compound, space group, system, method, remark, mean electron effective mass [electron masses]
Sc2AlN3, Imm2, on the lattice of In2AlN3, DFT (PBEsol), -, 0.91
Al2YLaO6, I-42m, -3% biaxial strain in the (001) plane, DFT (PBE), -, 0.65
MoWTe4, P-3m1, +0.8% biaxial strain in the (0001) plane, rev-vdW-DF2, -, 0.52
beta-HfNBr, -, -, PBE+D3(BJ), -, 0.96
Zn3MgO4, P3m1, -1.5% biaxial strain in the (0001) plane, DFT (r2SCAN), -, 0.24
GeSi3O8, P3, -, DFT (r2SCAN), -, 0.61
ZrSiO4, P4/nbm, -, DFT (LDA), doubtful, 1.91
ZnHgCdSe3, P3m1, -, SCAN, -, 0.04
Ge2SSe, P21/m, "+3.6% biaxial strain in the (001) plane, other dimensions held", DFT (LDA), -, 0.26
SnGeSb4Te8, -, "2D sheet, +1% biaxial strain in its plane", DFT (PBEsol), -, 0.10
InAlO3, R32, +0.5% biaxial strain in the (0001) plane, revPBE+D3(BJ), -, 0.26
La2Ti2O7, Cmc21, -, DFT (r2SCAN), -, 1.56